r²SCAN+rVV10 predicts that SrHgBr4 (space group I4_1/a) has a theoretical min. direct gap of 2.62 eV.

DD-r²SCANH with spin-orbit coupling predicts that HgBr2 (space group Pnma) has a theoretical band gap of 4.07 eV. Experiment gives HgBr2 (Cmc21) a band gap of 3.6 eV.

DFT-HSE06 gives La2LuScO6 (space group P2_1/c) a net magnetization of 0.00 μB per atom.

DFT-r2SCAN predicts that NaZnScF6 (space group P4_2nm) has a calculated density of 3.58 g cm⁻³ and an E_coh of 4.75 eV atom⁻¹.